Al2SSe (space group #186) by MACE-MPA-0+D3(BJ) (machine-learned potential) => volume per atom 23 Å3/atom
Bi2Sb6SeS11 (space group Pm) by PBEsol0 => theoretical electronic band gap 1.3 eV
In5PAs2Sb2 (space group R3m), (11-20) surface, 6.7 Å film by PBE => ionisation energy 4.8 eV
Cd2HgSeTe2 (space group #156) by PBEsol => volume per atom 32 Å3/atom
Mo4S3Se4Te (space group Pm), As substituting for Se (site 4 of 4), 1 in 8 by SevenNet-0+D3(BJ) (machine-learned potential) => substitution energy 0.9 eV
MnO2 (manganese(IV) oxide), (100)-oriented slab, roughly 9 Å in thickness, outermost O sites occupied by Se by r2SCAN => DOS within ~0.2 eV of EF 0.296 states/eV per atom, spin polarization near the Fermi level 80.40 %, maximum spin magnetic moment on a single atom 2.693 Bohr magnetons
GeSiO4 (space group P2/c) by PBEsol (remark: doubtful: it includes the strain energy of another functional's geometry) => E_f -2.3 eV per atom
ScGaO3 (space group R-3), (11-20) surface, 5.2 Å film by PBE => theoretical electronic band gap 2.8 eV